First-principles data

aqueous reaction between HF and SiCl$_3$-Cl that breaks the Si–Cl bond, 3 further explicit waters, etchant at 1 mol/L, associative path / ωB97M-V/C-PCM//B3LYP-D4 (remark: this method missed its lab check) / Gibbs energy barrier at 25 °C (largest rise from the reactants or any minimum reached first): 67.2 kJ/mol / log10 of the Eyring rate per bond in s⁻¹ (25 °C, 1 mol/L of etchant): 1.0
the reaction AlH2(Me-amd)* → AlH(Me-amd)* + H* on Al/Sc-terminated Al3Sc(111), Me-amd: N,N'-dimethylacetamidinate / RPBE//rev-vdW-DF2 (remark: no saddle, as the path falls straight to the products; the reactant is unbound in this method, so this means little; the top lies below the separated reactants or products) / energy of the proposed path's top above the adsorbed reactant: -1.14 eV
HfO$_2$:Sn (polar orthorhombic, Pca2_1) with Sn on 6.25% of cation sites and 1.56% of O sites vacant, the vacancies uncompensated, stress-free, one quasi-random Hf30Sn2O63 cell, uniform polarization reversal through the tetragonal structure / HSE06 on r²SCAN+rVV10 geometries (remark: not checked against measurements; the tetragonal structure is distorted) / switching barrier: 65.0 meV per formula unit
Zn-site Sn near the a-Al$_2$O$_3$/a-InGaZn$_4$O$_7$ interface, 6.8 Å into the amorphous InGaZn4O7 from interface 1 / r2SCAN (remark: one site in one model; shallow levels aren't counted) / stable charge across the gap of amorphous InGaZn4O7: 2 e
low-density non-crystalline InGaZnO$_4$ (mass density 5.53 g/cm³), O atom (bonded to 1 Ga and 2 Zn; 2.51 Å from the defect) at interstitial H (charge -1; as H on metal; nearest metals Zn at 1.8 Å, In at 1.9 Å, Zn at 2.5 Å, Ga at 2.8 Å and In at 3.1 Å) / r2SCAN (remark: not checked against measurements; a learned potential made the glass; usually not the lowest form at this charge; without the cell's charged background, about 0.2 eV higher per unit of positive charge; with the core hole its sign may differ) / initial-state O 1s binding-energy shift (relative to its element's mean in the defect-free film): -0.54 eV / initial-state O 1s binding-energy shift (relative to the same atom without the defect): -0.48 eV
the aqueous reaction H2O2 + [Si(OH)3(SiH2BH3)]⁻ → H2O + [Si(OH)3(OSiH2BH3)]⁻, undissociated molecules at 1 mol/L in pure water, no explicit solvent / ωB97M-V/C-PCM//B3LYP-D4 (remark: checked against only a few measurements) / Gibbs energy of reaction at 25 °C: -550.5 kJ/mol
hydroxylated ZnO (wurtzite) (0001), 5.6 bridging OH/nm^2, reaction O-H* + SiH2Cl2 → O-SiH2Cl* + HCl (first ligand exchange), 1.08 nm² cell / ωB97M-V//r²SCAN+rVV10 (remark: not checked against measurements; other bonds change too; the polar slab has an unscreened field) / reaction energy (from the separated reactants to the separated products): -0.58 eV
2H-MoS2 (P63/mmc), Li on Mo's site / HSE06 / highest stable charge: 0.00 e
clean Si(001)-2×1, band of the Si-Si stretch of SiH3 bonded to Si (one mode per cell) at the reacting site after the step Si2H6(g) → Si2H5* + H* (at the two atoms of one dimer (bare Si and bare C)), 2.4 nm² cell / r²SCAN+rVV10 (remark: not checked against measurements; this method's intensities are noisy on Si and Ge, and weak ones by twofold or more; the product may have lower forms) / infrared intensity (per cell, field normal to the surface): 3.5 km/mol
bare monoclinic HfO2(001), etch step HBr(g) → Br (on 2 Hf) + H (on 1 O) (HBr splitting its H-Br bond, starting over Hf and O), 1.06 nm² cell / r²SCAN+rVV10 (remark: not checked against measurements; other bonds change too; the surface is metastable, as it has a lower form) / energy of the same dissociation (from the separated reactants to its lowest product found, which may be bonded otherwise than in the equation): -3.11 eV
α-quartz SiO$_2$ (P3$_2$21, No. 154), point defect S$_{\mathrm{O}}$, charge +1, spin 1/2, about C1 symmetry, nucleus: O with 2 Si at 1.62 Å, 2.93 Å from the atom with the most spin / HSE06 / principal ¹⁷O hyperfine value (smallest in size): -5.63 MHz / principal ¹⁷O hyperfine value (middle in size): -5.69 MHz / principal ¹⁷O hyperfine value (largest in size): -16.8 MHz / core-polarization part of the isotropic ¹⁷O hyperfine coupling: 2.73 MHz
Rh_Cu in a-Cu$_{50}$Zr$_{50}$, mean over sites / PBEsol on r²SCAN geometries (remark: not checked against measurements; a learned potential made the glass; some hops end in hardly any well; sites were chosen for an easy hop of the host's atom) / barrier to hop into a neighbouring Cu vacancy: 0.86 eV
SiClF$_3$* → SiClF$_2$* + F* on Ni/Si-terminated NiSi(111) / harmonic transition-state theory on optB88-vdW//rev-vdW-DF2 (remark: the same calculation in rev-vdW-DF2 missed its lab check on barriers; the saddle is mainly another motion than the bond's breaking) / log10 of the forward rate constant in s⁻¹ (200 °C): 5.0 / log10 of the forward rate constant in s⁻¹ (300 °C): 6.2 / log10 of the forward rate constant in s⁻¹ (400 °C): 7.1 / log10 of the backward rate constant in s⁻¹ (300 °C, per site at unit coverages): -3.2 / log10 of the reaction probability per collision from the gas (300 °C): -6.5
indium gallium oxide (amorphous, 1 In per 1 Ga), Ga atom (bonded to 4 O; 3.80 Å from the defect) at interstitial H (charge -1; as a hydroxyl; nearest metals In at 2.6 Å, In at 2.7 Å, Ga at 2.8 Å, In at 2.8 Å and In at 3.0 Å) / HSE06 on r²SCAN geometries (remark: such values missed their lab check; a learned potential made the glass; the structure isn't a minimum in HSE06; metals trap two of the electrons, and in HSE06 such forms are almost never as stable as charge +1; includes a lasting rearrangement of the glass) / quadrupole coupling C_Q of ⁷¹Ga: -10.9 MHz
asymmetric 67° (1 $\bar{2}$ 0)/($\bar{1}$ $\bar{4}$ 2) bicrystal boundary in RhSi (MnP prototype) / r2SCAN (remark: not checked against measurements) / grain boundary energy: 0.97 J/m²
the gas-phase ion-pair formation e⁻ + Ge(CH2tBu)Cl3 → Ge(CH2tBu)Cl2⁺ + Cl⁻ + e⁻ / B2GP-PLYP-D3(BJ)//ωB97X-D3(BJ) (remark: not checked against measurements) / thermochemical threshold energy at 0 K: 7.68 eV
4H-SiC, F$_{\mathrm{i}}$–O$_{\mathrm{i}}$ pair, 4H polytype, charge 0, spin 1/2, about Cs symmetry, nucleus: O with 1 C at 1.40 Å and 2 Si at 1.75 to 1.76 Å, part of the defect, 1.4 Å from the atom with the most spin / r²SCAN on HSE06 geometries (remark: this charge is never the stable one) / quadrupole coupling eQVzz/h of ¹⁷O: 8.38 MHz / net spin on the atom (in its Voronoi cell): 0.059 electrons
vacant O site near the interface of (001)-oriented monoclinic HfO$_2$ on amorphous SiO$_2$, 3.5 Å into the amorphous SiO2 from interface 2, at a site bonded to 2 Si / HISS (remark: one site in one model; includes a wider rearrangement of the stack; the same calculation in HSE06 missed its lab check) / effective correlation energy U (charge +1): -1.81 eV
zb-Al$_{0.67}$Sc$_{0.33}$N:In with In on 12.5% of cation sites, stress-free, one quasi-random Al26Sc16In6N48 cell / r²SCAN+rVV10 / effective coordination number of N: 3.8 / mean bond length of N: 1.977 Å
an O vacancy holding two H in amorphous In-Ga-Zn oxide (In:Ga:Zn = 5:1:6), Fermi level at the conduction band minimum, against ½O2 and ½H2 / DD-PBE0 (remark: a learned potential made the glass; not checked against measurements; some of its traps are shallow in r2SCAN, and may ionise in a larger cell) / standard deviation over sites of the formation energy (charge 0): 0.32 eV
a Si dangling bond (backed by two Si and one O) near the interface of HfO2/SiO2 on Si(001) (model 2), 0.6 Å into the Si from interface 1, the upper (001) face of Si against SiO2 / HISS (remark: one site in one model; one charge is only metastable; the same calculation in HSE06 failed its lab check) / transition level above valence band of Si (0/-1): 1.45 eV
gas-phase reaction BiH2(vinyl) → BiH3 + C2H2 / transition-state theory on ωB97M(2)//ωB97M-V (remark: not checked against measurements; a lower saddle may have been missed) / log10 of the high-pressure rate constant in s⁻¹ (200 °C): -18.4 / log10 of the high-pressure rate constant in s⁻¹ (300 °C): -12.7 / log10 of the high-pressure rate constant in s⁻¹ (400 °C): -8.7
P21/c ZrO$_2$ with 6.25% of the cations replaced by Y, charge-balanced by O vacancies at 1.56% site concentration, clamped to the polar phase's (111) plane at +3% biaxial strain, in its own lowest orientation, one quasi-random Zr30Y2O63 cell / r²SCAN+rVV10 (remark: not checked against measurements) / shortest edge of the pseudocubic cell: 5.030 Å / middle edge of the pseudocubic cell: 5.183 Å / longest edge of the pseudocubic cell: 5.367 Å
indium zinc oxide (amorphous, 1 In per 3 Zn), O atom (bonded to 3 In and 1 Zn; 3.41 Å from the defect) at interstitial H (charge -1; as H on metal; nearest metals Zn at 1.6 Å, Zn at 1.9 Å, In at 2.9 Å, Zn at 3.0 Å and Zn at 3.0 Å) / LAK on r²SCAN geometries (remark: such values missed their lab check; a learned potential made the glass; usually not the lowest form at this charge) / quadrupole coupling C_Q of ¹⁷O: 4.02 MHz
the aqueous cleavage of the Si-N bond of Si(OH)2-NH in the ring Si(OH)2NH(SiH2NH) (a cluster model of silicon nitride) by HF2⁻, 3 further explicit waters, etchant at 1 mol/L, associative path / r²SCAN-D4/SMD//B3LYP-D4 (remark: this method missed its lab check) / Gibbs energy of the reactant complex relative to the separated reactants (25 °C): 7.6 kJ/mol / Gibbs energy of the first transition state relative to the separated reactants (Si-F forms, 25 °C): 31.8 kJ/mol / Gibbs energy of the intermediate relative to the separated reactants (adduct, 25 °C): -73.0 kJ/mol / Gibbs energy of the second transition state relative to the separated reactants (Si-N breaks, 25 °C): -58.5 kJ/mol / Gibbs energy of the product complex relative to the separated reactants (25 °C): -118.6 kJ/mol
the reaction SiI3CH3* → CH3* + SiI3* on Si-terminated TiSi(210) (axes b < c < a) / rev-vdW-DF2 (remark: this method missed its lab check; only an estimate, as no saddle converged; further bonds break past the saddle) / energy of the transition state relative to the gas-phase reactant: -0.72 eV
bare TiN(100), reaction MoCl5 → MoCl4* + Cl* at a full inhibitor layer of butanethiol (bound by BuSH → C4H9S* + ½ H2; 5.6 per nm²), less one molecule per cell,, 1.78 nm² cell / r²SCAN+rVV10 (remark: not checked against measurements; other bonds change too; the inhibitors move aside, over an unknown barrier; the reference layer relaxed to a lower form; the top may be a constrained point on the way into the layer) / transition-state energy (relative to the separated reactants): 0.04 eV / shift of the transition-state energy by the inhibitor (inhibited less uninhibited surface, each at its best site): 5.67 eV
gaseous aniline, C atom (bonded to H and 2 C; C-C 1.39 to 1.40 Å; one of 2 alike), isolated molecule / RPBE ΔSCF on r²SCAN+rVV10 geometries / core-level C 1s binding energy (from the vacuum level, calibrated to one measured line): 289.78 eV / core-level C 1s binding-energy shift (relative to C bonded to 4 H in gaseous CH4): -1.07 eV
Br* + Si$_3$H$_8$* → HBr* + SiH$_3$SiH$_2$SiH$_2$* on Si-terminated C54-structured TiSi$_2$(111) / r²SCAN+rVV10//rev-vdW-DF2 (remark: the same calculation in rev-vdW-DF2 missed its lab check) / activation barrier from the separately adsorbed reactants: 1.29 eV
amorphous In-Ga-Zn oxide (In:Ga:Zn = 1:4:1), Ga atom (bonded to 6 O; to 5 O without the defect; 3.71 Å from the defect) at an O vacancy (charge +2; the missing O was bonded to 1 In and 2 Ga; nearest metals Ga at 2.1 Å, Ga at 2.3 Å, Ga at 2.5 Å, In at 2.9 Å and Ga at 2.9 Å) / r2SCAN (remark: such values missed their lab check; a learned potential made the glass) / quadrupole coupling C_Q of ⁷¹Ga: -20.1 MHz / field-gradient asymmetry η: 0.59
single Cl dopant replacing a host atom 2.2 Å under the Ir(111) surface / BEEF-vdW on rescaled rev-vdW-DF2 geometries (remark: the same calculation in rev-vdW-DF2 missed its lab check on pure metals) / substitution energy (Cl taken from gaseous HCl minus ½ H2, Ir returned to solid Ir): 4.75 eV / segregation energy (from the like site 4.4 Å deep, negative if this site is favored): -0.33 eV
K + I system (two neutral atoms in free space), lowest electronic state found, head-on collision, by centre-of-mass energy / scalar-relativistic CCSD(T) (remark: not checked against measurements) / distance of closest approach (at 1000 eV): 0.606 Å / distance of closest approach (at 3000 eV): 0.4114 Å